Calculated properties

1. monoclinic BiScS2 in P2/c: r2SCAN+rVV10 interband ε2 (3 eV) 11, interband ε2 (5 eV) 6.8
2. trigonal Sr2CaBi2 in P-3m1: r2SCAN+rVV10 mean Bader charge (Sr) 1.34 e, mean Bader charge (Ca) 1.39 e, mean Bader charge (Bi) -2.04 e
3. tetragonal Y2CoAgC in P4/mmm: r2SCAN meta-GGA field gradient Vzz (Ag) -2.10 ×10²¹ V/m², field gradient's asymmetry (Ag) 0.00, field gradient Vzz (C) -2.68 ×10²¹ V/m², field gradient's asymmetry (C) 0.00
4. hexagonal Y3RhAg2In3 in P-62m: r2SCAN meta-GGA electrons per atom (filled shells, In 5s) 1.2, band centre from the Fermi level (filled shells, In 5s) -5.83 eV, electrons per atom (filled shells, In 5p) 2.4, band centre from the Fermi level (filled shells, In 5p) -2.30 eV